DFT results

1. MgY2Al in Fm-3m: r²SCAN cell length a 7.368 angstrom, density ρ 3.804 g/cc, mean nearest-neighbour distance 3.190 angstrom
2. Be3ZnSe4 in P-43m, external pressure of 8 GPa: HSE calculated electronic band gap 3.40 eV
3. Zr2N in Pnnm: r²SCAN density of electronic states g(E) within roughly 0.4 eV on either side of the Fermi level 0.463 states/eV per atom
4. VSb4 in C2/c: HSE (remark: doubtful: it relaxed to a cell whose proportions differ from the given one's by over 8%) total magnetic moment per atom 0.60 Bohr magnetons per atom